Within PBE, a two-dimensional structure of ordered GaSe0.5S0.5 (uniaxial strain εxx = -1%, x ∥ shortest lattice vector) is found to have an E_strain of 0.793 meV per atom and an in-plane uniaxial stress (+ tensile, − compressive) of -0.727 N/m.
Within r2SCAN, monoclinic ordered W0.8Mo0.2C (space group Cm) (uniaxial [010] strain of -3%, laterally clamped) (remark: doubtful) is found to have an E_strain of 22.94 meV per atom.
Cs3Cl2Br (space group Immm) (-2.4% uniaxial strain along [100]) was studied in PBE, where its E_strain equals 1.174 meV per atom and its applied uniaxial stress (σ > 0 for tension) equals -0.287 GPa.
Li2VS2 (space group P-4m2) was studied in PBE, where its crystallographic density Dx equals 2.308 g/cm^3, its average nearest-neighbor distance equals 2.428 Å, its lattice parameter along the a axis equals 4.041 Å, its unit-cell parameter c equals 5.680 Å and its mean bond length between the S site and its 6 nearest neighbours equals 2.448 Å.